Simulation summary

Formula  Space group  System  Theory  Remark  Result
YPdGe₂  #63  (001) slab, 6.4 Å film  GGA-PBEsol  -  electronic density of states near the Fermi level (within about 0.2 eV) 0.699 states/eV per atom
SrMgPd₂  #166  (112̄0) slab, 6.8 Å film  vdW-DF-C09  -  surface energy 1.2 J/m^2
Sc₅Si₃  #193  neutral Sc vacancy (V_Sc) (15-fold site), 32-atom cell, Si-rich  SevenNet-l3i5 (machine-learned potential)  -  E_f 1.6 eV
La2CuO4  Cmce  Cd substituting for La, 1 in 8  r²SCAN  -  energy of substitution 6.6 eV
NaAlSnPbO₆  #146  -  LDA  doubtful  orientationally averaged effective hole mass (harmonic average) 2.924 m0
ZrGe₂O₆  -  (101̄1)-oriented slab, about 12 Å thick (on the ordered crystal's own axes), with Se for the outermost O  HSEsol+SOC  -  theoretical minimum direct energy gap 3.492 eV
Ca2MnSbO6  P21/m  Fe substituting for Mn, 1 in 4  GGA-PBEsol  not the ground state; doubtful: the moment doesn't fit the electron count, so bands are partly filled on this k-mesh  total spin moment ms of the cell 16.8 μB; largest atomic spin magnetic moment 3.768 μB
CaMg₆VO₈  #123  neutral Mg vacancy (Vac_Mg) (site 1 of 3), 32-atom cell  HSE  -  theoretical ε(lowest unoccupied) − ε(highest occupied) 2.869 eV; total spin moment ms of the cell 4 μB; largest atomic spin magnetic moment 1.854 μB
Sr₂OsO₆  #147  neutral native O interstitial (Oᵢ), 27-atom cell  B1WC  -  theoretical maximum bandgap in the neighbourhood of the Fermi energy 1.405 eV; theoretical ε(lowest unoccupied) − ε(highest occupied) 1.405 eV
Ca2Au6Sb  P-3m1  (10-10) surface, 5.5 Å film  r²SCAN  doubtful  electronic density of states near the Fermi level (within about 0.2 eV) 0.397 states/eV per atom
FePt₃  #194  neutral Fe vacancy (V_Fe), 24-atom cell  r²SCAN+rVV10  -  electronic density of states near the Fermi level (within about 0.4 eV) 0.778 states/eV per atom; spin polarization around the Fermi energy -1.51 %; total spin moment ms of the cell 24.06 μB; largest atomic spin magnetic moment 3.528 μB
ordered CdSe₀.₅Te₀.₅  #156  S on the Te site (S_Te), 1 in 9  HSE  doubtful: it includes the strain energy of another functional's geometry  energy of substitution -0.4 eV
MgRh₃B  #5  -  r²SCAN+SOC  -  electronic density of states near the Fermi level (within about 0.4 eV) 0.627 states/eV per atom
Zr₃NbPd₂  -  (110)-oriented slab, about 10 Å thick ({110} on the underlying cubic axes), with Ni for the outermost Pd  GGA-PBEsol  -  workfunction 3.9 eV
Sc2Ni4GaGe3  P-4m2  Sn substituting for Ga, 1 in 4  r²SCAN  -  a 3.876 Å; unit cell dimension c 9.937 Å; ⟨d⟩ from the doped site to its 4 NNs 2.464 Å; change in cell volume per atom 1.389 %
SnGe₅Si₈  #160  neutral H interstitial (Hᵢ), 42-atom cell, from the pure elements  r²SCAN  -  E_f 1.4 eV